{"compound": "gallium antimonide (GaSb)", "space_group": "I-4m2, No. 119", "system": "(100) face, 16.3 Å thick layer", "method": "PET-OMAD-S (machine-learned potential)", "surface energy γ [J/m^2]": 0.38}